Computed values

According to r2SCAN, La3Mg2In (P4/mmm) has a La 5d orbital occupancy per atom of 2.5, a La 5d-band center vs. E_F (occupied states) of -1.20 eV, a La 4f orbital occupancy per atom of 0.1, a La 4f-band center vs. E_F (occupied states) of -0.70 eV, an In 5s orbital occupancy per atom of 1.2 and an In 5s-band center vs. E_F (occupied states) of -5.36 eV.
At the r2SCAN+rVV10 level, Pb2CdS3 (Imm2) shows a heat of formation of -0.7 eV/atom.